DFT results

formula, symmetry, method, result, experiment
orthorhombic Pb3Si5 (lead silicide), "Amm2, #38", MACE-MPA-0 (machine-learned potential), isotropic shear modulus μ (Hill approximation) 9.84 GPa; Hill-averaged Young's modulus 27.54 GPa, -
trigonal PbSi5C5Sn, "P3m1, #156", SevenNet-l3i5 (machine-learned potential), isotropic shear modulus μ (Hill approximation) 54.33 GPa; Hill-averaged Young's modulus 142.0 GPa; elastic tensor component C11 259.4 GPa; elastic tensor component C12 95.17 GPa; elastic tensor component C13 50.18 GPa; elastic tensor component C33 206.7 GPa, -
rhombohedral Al5P2As3, "R3m, #160", PET-MAD-S 1.6 (machine-learned potential), isotropic shear modulus μ (Hill approximation) 42.44 GPa; Hill-averaged Young's modulus 106.4 GPa; elastic tensor component C11 136.9 GPa; elastic tensor component C12 43.99 GPa; elastic tensor component C13 34.78 GPa; elastic tensor component C33 146.3 GPa, -
monoclinic Ga3AlSbAs3, "Cm, #8", PET-OMAD-S (machine-learned potential), isotropic shear modulus μ (Hill approximation) 34.93 GPa; Hill-averaged Young's modulus 87.77 GPa; isotropic Poisson ratio (VRH) 0.257; empirical Vickers hardness estimate 5.274 GPa; longitudinal sound velocity vl (polycrystalline) 4.615 km s⁻¹; polycrystalline shear wave velocity 2.641 km s⁻¹, -
4H-germanium, -, Tersoff (force field), isotropic shear modulus μ (Hill approximation) 58.08 GPa; Hill-averaged Young's modulus 138.8 GPa; elastic tensor component C11 156.7 GPa; elastic tensor component C12 39.47 GPa; elastic tensor component C13 31.28 GPa; elastic tensor component C33 164.9 GPa, "Ge (Fd-3m): shear modulus 54.8 GPa, Young's modulus 133 GPa (single crystal, 298 K, whisker, along its axis)"
Co2RhPt, P3m1, MACE-MPA-0 (machine-learned potential), isotropic shear modulus μ (Hill approximation) 88.77 GPa; Hill-averaged Young's modulus 235.1 GPa; elastic tensor component C11 388.8 GPa; elastic tensor component C12 169.8 GPa; elastic tensor component C13 135.1 GPa; elastic tensor component C33 353.8 GPa, -
trigonal PdCu5Sn6 intermetallic, "P-3m1, #164", PET-OMAD-S (machine-learned potential), isotropic shear modulus μ (Hill approximation) 34.53 GPa; Hill-averaged Young's modulus 91.66 GPa; elastic tensor component C11 121.8 GPa; elastic tensor component C12 75.92 GPa; elastic tensor component C13 63.00 GPa; elastic tensor component C33 149.1 GPa, -
monoclinic Sr2ZrPbO6 (strontium zirconium lead oxide), "C2/m, #12", SevenNet-0 (machine-learned potential), isotropic shear modulus μ (Hill approximation) 57.92 GPa; Hill-averaged Young's modulus 150.4 GPa; isotropic Poisson ratio (VRH) 0.298; longitudinal sound velocity vl (polycrystalline) 5.627 km s⁻¹; polycrystalline shear wave velocity 3.017 km s⁻¹; Debye temperature ΘD from the average sound velocity 407.9 K, -
cubic NaAlGe (sodium aluminum germanide), "F-43m, #216", MACE-MPA-0 (machine-learned potential), isotropic shear modulus μ (Hill approximation) 18.47 GPa; Hill-averaged Young's modulus 48.28 GPa; elastic tensor component C11 80.44 GPa; elastic tensor component C12 22.24 GPa; elastic tensor component C44 13.51 GPa; isotropic Poisson ratio (VRH) 0.307, -
orthorhombic MgSi2O4, "Imma, #74", MACE-MPA-0 (machine-learned potential), isotropic shear modulus μ (Hill approximation) 41.03 GPa; Hill-averaged Young's modulus 108.0 GPa; isotropic Poisson ratio (VRH) 0.317; longitudinal sound velocity vl (polycrystalline) 6.983 km s⁻¹; polycrystalline shear wave velocity 3.617 km s⁻¹; Debye temperature ΘD from the average sound velocity 543.2 K, -
Sc2InAl3N6, Cm, PET-OMat-S (machine-learned potential), isotropic shear modulus μ (Hill approximation) 119.1 GPa; Hill-averaged Young's modulus 294.9 GPa; isotropic Poisson ratio (VRH) 0.238; longitudinal sound velocity vl (polycrystalline) 8.368 km s⁻¹; polycrystalline shear wave velocity 4.906 km s⁻¹; Debye temperature ΘD from the average sound velocity 743.3 K, -
LiRuZn2, Fm-3m, PET-OMAD-S (machine-learned potential), isotropic shear modulus μ (Hill approximation) 42.39 GPa; Hill-averaged Young's modulus 113.8 GPa; elastic tensor component C11 139.8 GPa; elastic tensor component C12 111.0 GPa; elastic tensor component C44 83.92 GPa; isotropic Poisson ratio (VRH) 0.343, -